| Formula | Space group | System | Method | Remark | Formation energy [eV] |
|---|---|---|---|---|---|
| cassiterite (SnO2) | - | v_{Sn}^{0}, 24-atom cell, O-rich | DFT-PBE | doubtful: it includes the strain energy of another functional's geometry | 6.96 |
| MoRu intermetallic | P-6m2, #187 | v_{Ru}^{0}, 36-atom cell, Mo-rich | DFT-PBE | - | 2.88 |
| In3PAs2 | P3m1, #156 | P_{In}^{0} (next to 4 As), 24-atom cell, from the pure elements | DFT-PBE | doubtful | 1.87 |
| In2GaAlO6 | R3 | neutral O vacancy (site 2 of 2), 40-atom cell, from the pure elements | WC | doubtful: it includes the strain energy of another functional's geometry | 4.57 |
| Pt4GeSi | Cmmm | neutral Ge vacancy, 24-atom cell, from the pure elements | DFT-r2SCAN | - | 2.02 |
| YScN2 (yttrium scandium nitride) | Cm, #8 | Sc_{Y}^{0} (site 3 of 3), 36-atom cell, from the pure elements | PET-OMAD-S (machine-learned potential) | - | -0.35 |
| ScAl3O6 | Cm | neutral O vacancy (next to 3 Al), 30-atom cell, from the pure elements | SevenNet-0 (machine-learned potential) | - | 7.47 |
| PtNiTe2 (platinum nickel telluride) | R3m, #160 | Te_{i}^{0}, 28-atom cell, from the pure elements | DFT-PBE | doubtful: it includes the strain energy of another functional's geometry | 2.23 |
| Zn6S2Se3Te | Pm, #6 | v_{S}^{0} (site 2 of 2), 24-atom cell, from the pure elements | DFT (LDA) | doubtful: it includes the strain energy of another functional's geometry | 4.97 |
| TiNb2TaSi4 (titanium niobium tantalum silicide) | Pmm2, #25 | v_{Ti}^{0}, 32-atom cell, from the pure elements | optB88-vdW | doubtful: it includes the strain energy of another functional's geometry | 1.81 |
| Ta5NbN6 (tantalum niobium nitride) | P-6, #174 | v_{Ta}^{0} (site 2 of 4), 36-atom cell, from the pure elements | LAK | doubtful: it includes the strain energy of another functional's geometry | 3.25 |
| Hf6C5 | C2/m | neutral Hf vacancy (site 1 of 2), 33-atom cell, C-rich | PET-OMAD-S (machine-learned potential) | - | 5.17 |